1. Heusler Pd₂ZrSn, (111) facet: r2SCAN meta-GGA surface energy σ 1.43 J/m2
2. trigonal Ba₄IrPt₃ (P-3m1), (10-10) facet: r2SCAN meta-GGA surface energy σ 0.61 J/m2
3. TlHf2TiS6 (P-62m), (0001) surface: r2SCAN meta-GGA surface energy σ 0.02 J/m2
4. cubic Ra₃SbN (Pm-3m), (110) facet: r²SCAN+rVV10 surface energy σ 0.46 J/m2
5. L21 Pd₂TiSn, (110) facet: r²SCAN+rVV10 surface energy σ 1.62 J/m2
6. cubic Pt₃ThS₄ (Pm-3n), (221) facet: r²SCAN+rVV10 surface energy σ 1.02 J/m2
7. Er3Pt2 (P-3m1), (01-11) surface: r2SCAN meta-GGA surface energy σ 1.10 J/m2
8. rock-salt HfN (Fm-3m), (100) surface: DFT (PBE) surface energy σ 1.46 J/m2
9. monoclinic GaAlO3 (C2/m), (100) surface: r2SCAN meta-GGA surface energy σ 0.84 J/m2
10. tetragonal Li₂Sr₂Ta₃O₁₀ (I4/mmm), (101) facet: r2SCAN meta-GGA surface energy σ 1.16 J/m2
11. monoclinic lithium metaarsenate (C2/c), (11-1) facet: r²SCAN+rVV10 surface energy σ 0.86 J/m2
12. cubic Ir₂CuAl (Fm-3m), (331) facet: r2SCAN meta-GGA surface energy σ 2.48 J/m2
13. tetragonal YPd₂P₂ (I4/mmm), (103) facet: r²SCAN+rVV10 surface energy σ 1.13 J/m2
14. trigonal LaAl₂Ge₂ (P-3m1), (11-20) facet: DFT (PBE) surface energy σ 0.86 J/m2
15. hexagonal PrPt₂H₂ (P6/mmm), (10-11) facet: r2SCAN meta-GGA surface energy σ 1.01 J/m2
16. orthorhombic BaNb₂O₃N (Pmm2), (010) facet: r2SCAN meta-GGA surface energy σ 0.94 J/m2